r²SCAN predicts that Bi3Re3O11 [Pn-3] has a shear modulus of 78 GPa and a Young's modulus of elasticity of 201 GPa.